First-principles data

SbGa3N2AsP (Cm) by DFT (PBE) → Sb-site bond length averaged over the 2 nearest neighbours 2.221 Å